Calculated properties

## AgIn2NiPd in P3m1, #156, at 12 GPa
DFT-LDA results
DOS near EF (about ±0.2 eV): 0.479 states/eV per atom

## Cd3Sn2Te5 in C2/m
r2SCAN+SOC results
DOS near EF (about ±0.2 eV): 0.186 states/eV per atom

## CdNbPt2 in P4/mmm, #123
WC results
DOS near EF (about ±0.2 eV): 0.418 states/eV per atom
average Fermi velocity: 6.132 10⁵ m/s

## N3ScV2 in Immm, #71, on the lattice of ScTi2N3
rSCAN results
DOS near EF (about ±0.2 eV): 0.684 states/eV per atom